| crystal | system | theory | remark | result |
|---|---|---|---|---|
| the gas-phase dissociative ionization e⁻ + InH2(NiPr2) → InH2 + NiPr2⁺ (rearranged) + 2 e⁻ | - | r2SCAN-D4//ωB97X-D3(BJ) | not checked against measurements | thermochemical threshold energy at 0 K 7.67 eV |
| amorphous SiO2 with 4.1×10¹⁴ OH/cm² | reaction O-H* + Hf(NMe2)4 → O-Hf(NMe2)3* + HNMe2 (Hf(NMe2)4 = tetrakis(dimethylamido)hafnium) at a full inhibitor layer of 1,3-dimethylimidazol-2-ylidene (bound by IMe + H* → C5H9N2*; 0.7 per nm²), 1.45 nm² cell, gas at 10 Pa | transition-state theory on r2SCAN+rVV10 | not checked against measurements; from a constrained structure, not a true saddle; one patch of a glass that a learned potential made; the slab has a lower form; with estimated vibrations | Arrhenius activation energy of the reaction from the adsorbed state (250 °C) 0.55 eV; log10 of the prefactor of the reaction from the adsorbed state in s⁻¹ (250 °C) 13.1; log10 of the rate constant of the reaction from the adsorbed state in s⁻¹ (250 °C) 7.8; log10 of the reverse rate constant in s⁻¹ (250 °C) -0.6; log10 of the reaction probability per collision (250 °C) -1.9 |